{"formula": "(112̄0) CuNaBrI surface", "sg": "#156", "case": "t_film = 6.5 Å", "xc": "PBEsol", "EA [eV]": 2.93}
{"formula": "La2Ir", "sg": "P-3m1", "case": "(10-10) surface, 3.6 Å film", "xc": "MGGAC", "mean density of states in a window of roughly ±0.2 eV centred on EF [states/eV per atom]": 1.700}
{"formula": "calcium lanthanum copper silicide (Ca₂LaCu₄Si₄)", "sg": "#12", "case": "Ag_Cu defect (3-fold site), substituted fraction x = 1/12", "xc": "r2SCAN", "energy of substitution [eV]": 0.32}
{"formula": "Sr-Pd-Ga compound SrPd₂Ga", "sg": "#194", "case": "(101̄0) surface plane, t_film = 7.5 Å", "xc": "r2SCAN+SOC", "E_vac − EF [eV]": 3.24}
{"formula": "MgZn6S7", "sg": "R3m", "case": "neutral Zn vacancy (site 4 of 6), 42-atom cell", "xc": "PBEsol", "remark": "doubtful", "net spin magnetisation per cell [μ_B]": 0.244, "max. atomic spin moment ms [μ_B]": 0.042}
{"formula": "Y-Zn-Ga compound Y₃ZnGa₂", "sg": "#164", "case": "(101̄0) surface plane, t_film = 4.3 Å", "xc": "HSE06", "remark": "doubtful: it includes the strain energy of another functional's geometry", "surface energy per unit area [J m-2]": 1.19}
{"formula": "Fe₂SrPAs", "sg": "#107", "case": "Sn_As defect, substituted fraction x = 1/5", "xc": "r2SCAN", "lattice constant a [Å]": 3.883, "unit-cell parameter c [Å]": 11.53, "mean dopant–neighbour distance over the 4 closest atoms [Å]": 2.479, "relative variation of the volume per atom [%]": 1.522}
{"formula": "titanium selenide (Ti₂Se₃)", "sg": "#11", "xc": "r2SCAN+D3(BJ)", "formation enthalpy [eV per atom]": -1.37}
{"formula": "Hf7TiIr4", "sg": "Imma", "case": "middle pair", "xc": "r2SCAN", "mean density of states in a window of roughly ±0.4 eV centred on EF [states/eV per atom]": 0.850}
{"formula": "rubidium sodium lanthanum fluoride (Rb₂NaLaF₆)", "sg": "#87", "xc": "HSE06", "calculated lowest direct band-gap energy E_dir [eV]": 8.546}
{"formula": "AlB2-type TiB2", "sg": "P6/mmm", "case": "Se substituting for B, 1 in 16", "xc": "r2SCAN", "lattice constant a [Å]": 3.092, "unit-cell parameter c [Å]": 3.280, "mean dopant–neighbour distance over the 3 closest atoms [Å]": 1.995, "relative variation of the volume per atom [%]": 5.986}
{"formula": "MgSc4Ir2Cu", "sg": "R-3m", "case": "neutral Cu-on-Mg antisite, 32-atom cell", "xc": "r2SCAN", "mean density of states in a window of roughly ±0.4 eV centred on EF [states/eV per atom]": 0.605}